Calculated properties

GGA-PBEsol gives Al diffusion along the coincidence interface of Cu(111) with W(110) (matched at 10:8 surface cells, rotated by 5.3°, W strained by -0.3% and -2.3%) (remark: the same calculation in r2SCAN missed its lab check; an idealized interface) an activation energy including any defect formation (along [-101]) of 1.94 eV, an activation energy including any defect formation (along [1-21]) of 1.85 eV, an activation energy in the easiest direction minus the bulk's of -0.13 eV and an activation energy in the easiest direction minus the bulk's, plus the segregation energy of -0.26 eV. rev-vdW-DF2 gives a bilayer of BiTeBr (Te-Bi-Br from the bottom) in AbC BaC stacking (anion positions in capital letters, lowest atomic plane first) (remark: not checked against measurements; sensitive to the choice of valence shells) an energy relative to AbC AcB stacking of -4.25 meV per unit cell and an interlayer spacing between the facing atomic planes of 3.056 Å. r²SCAN ΔSCF on r²SCAN+rVV10 geometries gives a C atom (in C2H6In; bonded to 3 H and In; C-In 2.18 Å) of the adsorbed product of the step O-H* + InMe3 → O-InMe2* + CH4 on hydroxylated bixbyite Y2O3(111), with 3.1 bridging OH per nm² (coverage 0.52 per nm²) (remark: not checked against measurements; the product may have lower forms) a core-level C 1s binding-energy shift (relative to C bonded to 3 H and In in gaseous InMe3) of -1.16 eV, an initial-state part of the C 1s shift (relative to C bonded to 3 H and In in gaseous InMe3) of -0.14 eV and a final-state (screening) part of the C 1s shift (relative to C bonded to 3 H and In in gaseous InMe3) of -1.02 eV. HSE06 on r²SCAN+rVV10 geometries gives Ho-doped polar orthorhombic HfO2 (Pca2₁) with Ho on 6.25% of cation sites and charge-compensating vacancies on 1.56% of O sites (zero stress, one Hf30Ho2O63 SQS supercell, coherent switching path through the t-phase) (remark: the tetragonal structure is distorted; 4f levels left out) a calculated band gap (at the transition state) of 5.50 eV.